{"formula": "Sc₂AlInS₆", "sg": "Cm", "xc": "rev-vdW-DF2", "effective mass of electrons [m0]": 0.53}
{"formula": "C₇H₈N₄Te", "sg": "P2₁", "xc": "HSE06+D3", "remark": "doubtful: the k-points may have missed a band edge, or a crossing of bands", "effective mass of electrons [m0]": 5.08}
{"formula": "LiSb₃O₄Br₂", "sg": "Amm2", "case": "(100) in-plane biaxial strain of +2%", "xc": "HSE", "effective mass of electrons [m0]": 0.51}
{"formula": "tetragonal YNbO4", "sg": "I41/a", "case": "-1% biaxial strain in the (001) plane", "xc": "GGA-PBEsol", "effective mass of electrons [m0]": 2.15}